crystal	symmetry	case	theory	calculated band gap [eV]
diindium sulfide (10-10) surface	#157	11.4 Å thin film	BEEF-vdW	0.2
Mg3Ir2PdIn3	-	(10-10) slab, thickness t ≈ 13 Å (ordered-cell indices), Al substitution at the outermost In sites	hybrid DFT (HSE06)	0.0
MnFeCoNi (100) surface	#119	5.2 Å thin film	hybrid DFT (HSE06)	0.0
MgZrSb2	#164	-	DFT (PBEsol)	0.0